- silanol-terminated SiO2 (α-cristobalite, (101) face) with 4.9 single ≡Si–OH sites per nm², surface O atom (bonded to H and Si, and to Ni of the adsorbate; 0.3 Å below the adsorbate-free surface's top heavy atom) beside the adsorbed product of the step O-Ni(C5H5)* + H2S → O-Ni(SH)* + CpH (earlier: NiCp2 binds at O-H and loses Cp as CpH), surface concentration Γ = 0.61 nm⁻²: r²SCAN ΔSCF on r²SCAN+rVV10 geometries (remark: its lab check passed, but had no case like this; the product may have lower forms) O 1s core-level binding energy (CLBE, from the surface's pre-adsorption vacuum level, aligned to one measured peak) 539.81 eV, O 1s binding energy shift relative to the substrate peak 1.84 eV, initial-state contribution to the substrate-referenced oxygen 1s binding-energy shift 1.66 eV, final-state term of ΔE_B(O 1s) relative to the substrate peak 0.18 eV
- hydroxylated hexagonal La2O3(0001), with 10.0 OH per nm², surface O atom (bonded to 2 La, and to Si of the adsorbate; 0.1 Å above the adsorbate-free surface's top heavy atom) beside reacted SiHCl3 (split into Cl2HSi (on O) and Cl (on La)), coverage 0.83 per nm²: r²SCAN ΔSCF on r²SCAN+rVV10 geometries (remark: its lab check passed, but had no case like this; one of several forms of this termination; the surface is metastable, as it has a lower form; other products may be lower; a little less sure, as it converged slowly) O 1s core-level binding energy (CLBE, from the surface's pre-adsorption vacuum level, aligned to one measured peak) 534.51 eV
- bare w-ZnO(10-10), O atom (in C9H21O3Ti; bonded to C and Ti, and to Zn of the surface; one of 2 alike) of the adsorbed product of the step Ti(OiPr)4 → Ti(OiPr)3* + OiPr*, surface concentration Γ = 0.75 nm⁻²: HSE06 ΔSCF on r²SCAN+rVV10 geometries (remark: its lab check passed, but had no case like this; the product may have lower forms) O 1s core-level binding energy (CLBE, from the surface's pre-adsorption vacuum level, aligned to one measured peak) 536.50 eV, O 1s binding energy shift relative to the substrate peak 1.12 eV
- hydroxylated monoclinic ZrO2 (-111) facet with 4.5 μ-OH groups per nm², surface O atom (bonded to 3 Zr, and to Ga of the adsorbate; 1.0 Å below the adsorbate-free surface's top heavy atom) beside the adsorbed product of the step O-H* + GaMe3 → O-GaMe2* + CH4, surface concentration Γ = 0.75 nm⁻²: PBEsol ΔSCF on r²SCAN+rVV10 geometries (remark: its lab check passed, but had no case like this; the product may have lower forms) O 1s core-level binding energy (CLBE, from the surface's pre-adsorption vacuum level, aligned to one measured peak) 534.79 eV, O 1s binding energy shift relative to the substrate peak -0.04 eV
- hydroxylated (001) surface of anatase TiO2 with 4.7 terminal OH groups per nm², surface O atom (bonded to 2 Ti, and to Hf of the adsorbate; 1.1 Å below the adsorbate-free surface's top heavy atom) beside intact adsorbed Hf(OMe)4, surface concentration Γ = 0.78 nm⁻²: PBEsol ΔSCF on r²SCAN+rVV10 geometries (remark: its lab check passed, but had no case like this; the real surface's full reconstruction is left out) O 1s core-level binding energy (CLBE, from the surface's pre-adsorption vacuum level, aligned to one measured peak) 536.31 eV, O 1s binding energy shift relative to the substrate peak 0.62 eV
- clean monoclinic HfO2(-111) slab, surface O atom (bonded to 2 Hf, and to Si of the adsorbate; 0.1 Å above the adsorbate-free surface's top heavy atom) beside the adsorbed product of the step SiH2(NEt2)2 → SiH2(NEt2)* + NEt2*, surface concentration Γ = 0.76 nm⁻²: r²SCAN ΔSCF on r²SCAN+rVV10 geometries (remark: its lab check passed, but had no case like this; the product may have lower forms) O 1s core-level binding energy (CLBE, from the surface's pre-adsorption vacuum level, aligned to one measured peak) 536.46 eV, O 1s binding energy shift relative to the substrate peak 0.98 eV, initial-state contribution to the substrate-referenced oxygen 1s binding-energy shift 0.26 eV, final-state term of ΔE_B(O 1s) relative to the substrate peak 0.72 eV
- bare Pt(111) surface, O atom (bonded to O, and to Pt of the surface) of intact adsorbed O2, surface concentration Γ = 0.94 nm⁻²: r²SCAN ΔSCF on r²SCAN+rVV10 geometries BE(O 1s) relative to the Fermi edge with single-line experimental calibration 530.54 eV
- silicon (100) surface in the 2×1 reconstruction with one fluorine atom bonded to each dimer atom, O atom (in C5H2F6O2; bonded to C, and to Si of the surface; accepting an H bond from O) of reacted hexafluoroacetylacetone (enol) (inserted into a surface Si-Si bond), surface concentration Γ = 0.85 nm⁻²: PBEsol ΔSCF on r²SCAN+rVV10 geometries (remark: its lab check passed, but had no case like this; other products may be lower) O 1s core-level binding energy (CLBE, from the surface's pre-adsorption vacuum level, aligned to one measured peak) 538.48 eV